First-principles data

indium(III) nitride | DFT (LDA) | lowest optical-branch frequency at the BZ center (negative for an imaginary mode) 85.45 cm-1
trigonal Al3NP2 (#156) | SevenNet-l3i5+D3(BJ) (machine-learned potential) | lowest optical-branch frequency at the BZ center (negative for an imaginary mode) 77.57 cm-1
Mg2Si (Fm-3m), on the lattice of Mg2Ge | PET-OMAD-S (machine-learned potential) | lowest optical-branch frequency at the BZ center (negative for an imaginary mode) 250.8 cm-1
tetragonal Sc3In2N5 (#139) | PET-MAD-S 1.6 (machine-learned potential) | lowest optical-branch frequency at the BZ center (negative for an imaginary mode) 114.0 cm-1